DFT results

Formula	Symmetry	Case	Theory	Remark	Result	experiment
SrTeO₄	P2/c	-	HISS	-	calculated band-gap energy 4.86 eV	-
RhPt2Al4	R-3m	-	r²SCAN+SOC	-	calculated band-gap energy 0.00 eV	-
In₆P₅As	C2	-	HSE06	-	calculated direct band gap 1.188 eV	-
β-TaNO	P2₁/c	-	HSE06	-	calculated largest eigenvalue gap in the neighborhood of the Fermi level 3.163 eV; calculated energy gap between occupied and unoccupied states 3.163 eV	band gap = 2.4 eV (powder, metal-loaded photocatalyst)
AsTe₂(101̄0) slab	P3̄m1	14.3 Å film	r2SCAN	-	calculated band-gap energy 0.00 eV	-
CuSbF₆	P3̄1c	Mg_Cu, 1 in 6	r2SCAN	-	density of states N(E) averaged over approximately E_F ± 0.4 eV 0.140 states/eV per atom	-
CrSmO₄	I4₁/amd	-	HSE06	-	maximum atom-resolved spin moment 4.911 μB	-
Cu₂Mg₅Ca(100) slab	Immm	10.2 Å film	LDA	-	vacuum work function 3.67 eV	-
TlCsO₂(112̄0) slab	R3̄m	5.3 Å film	MVS	-	VBM depth below vacuum 4.22 eV	-
Hf₂N(001) slab	Pnnm	4.8 Å film	BEEF-vdW	-	vacuum work function 3.71 eV	-
Au₂VTi₅	P4̄m2	-	PBEsol	-	density of states N(E) averaged over approximately E_F ± 0.4 eV 0.961 states/eV per atom	-
CuAu₅(101̄0) slab	P6̄2m	17.0 Å film	r2SCAN	-	mean NN distance 2.770 Å; distance between the top and bottom atomic planes of the slab 15.60 Å; smallest interatomic separation 2.710 Å	-
SrS₂O₆	-	free-standing 2D crystal	HISS	-	VBM depth below vacuum 9.71 eV	-
Ni₂Co₃Fe₂(100) slab	C2/m	3.8 Å film	PBEsol	-	calculated band-gap energy 0.00 eV	-
Hg₆BeTe₇	R3	Ga_Hg (site 1 of 2), 1 in 12	PBEsol	-	calculated energy gap between occupied and unoccupied states 0.000 eV	-
CuCa₄	Pm3̄m	neutral Oᵢ, 40-atom cell, Cu-rich	r2SCAN	doubtful	defect formation energy -5.52 eV	-